Calculated properties

polar orthorhombic (Pca21) ZrO2 with Mg on 3.12% of the cation sites and compensating vacancies on 1.56% of the O sites ((001) film at -3% biaxial strain, one quasi-random Zr31MgO63 cell, uniform polarization reversal through the tetragonal structure) was studied in DFT-PBEsol (remark: not checked against measurements), where its switching barrier Eb equals 32.4 meV per formula unit, its energy difference between the reversed and initial states at fixed dopant positions equals 10.5 meV per formula unit and its switched charge density along c divided by two (Ps) equals 59.1 μC/cm2. A defect pair of a substitutional silicon impurity at the hafnium site and interstitial hydrogen (Si_Hf–Hᵢ) in monoclinic HfO₂ (P2₁/c) (charge -1, C1 symmetry, atom: the defect's Si, with 1 H and 3 O as neighbours) was studied in DFT-r2SCAN, where its highest single-atom vibrational wavenumber with all other atoms frozen equals 702 cm⁻¹, its single-atom vibrational frequency along the axis of intermediate stiffness with all other atoms frozen equals 638 cm⁻¹ and its single-atom vibrational frequency in the softest direction with all other atoms frozen equals 573 cm⁻¹.